DFT results

Al1 Mg1 Zr6 (P4/mmm, #123)
functional: DFT-r2SCAN
Zr–Al nearest-neighbor distance: 3.08 Å
minimum Zr–Zr interatomic distance: 3.08 Å
Mg–Zr nearest-neighbor distance: 3.13 Å

Hf1 Pt2 Sc2 (P4/mbm, #127)
functional: DFT-r2SCAN
Sc–Pt nearest-neighbor distance: 2.76 Å
Hf–Pt nearest-neighbor distance: 2.79 Å